First-principles data

r2SCAN+rVV10 gives Ba3Bi3Sc [P21/c, no. 14] a V_zz at the Sc nucleus of 2.31 ×10²¹ V/m², an electric field gradient asymmetry η at the scandium nucleus of 0.20, an absolute value of eQV_zz/h at the scandium nucleus of 12.3 MHz and a position of the highest-frequency peak in the scandium NQR spectrum of 2.62 MHz. DFT (r2SCAN) gives AuCu2Ni [P4/mmm, no. 123] a V_zz at the Ni nucleus of -0.03 ×10²¹ V/m², a V_zz at the Cu nucleus of -0.41 ×10²¹ V/m², an electric field gradient asymmetry η at the copper nucleus of 0.00, an absolute value of eQV_zz/h at the copper nucleus of 2.20 MHz and a position of the highest-frequency peak in the copper NQR spectrum of 1.10 MHz. DFT (r2SCAN) gives CuRbS4 [P212121, no. 19] a V_zz at the Rb nucleus of -2.64 ×10²¹ V/m², an electric field gradient asymmetry η at the rubidium nucleus of 0.63, an absolute value of eQV_zz/h at the rubidium nucleus of 8.51 MHz, a position of the highest-frequency peak in the rubidium NQR spectrum of 4.53 MHz, a V_zz at the Cu nucleus of -2.80 ×10²¹ V/m² and an electric field gradient asymmetry η at the copper nucleus of 0.50. DFT (r2SCAN) gives V2W5Mo [Pbam] a V_zz at the V nucleus of 0.49 ×10²¹ V/m², an electric field gradient asymmetry η at the vanadium nucleus of 0.48, an absolute value of eQV_zz/h at the vanadium nucleus of 0.611 MHz, a position of the highest-frequency peak in the vanadium NQR spectrum of 0.128 MHz, a V_zz at the Mo nucleus of -2.29 ×10²¹ V/m² and an electric field gradient asymmetry η at the molybdenum nucleus of 0.57.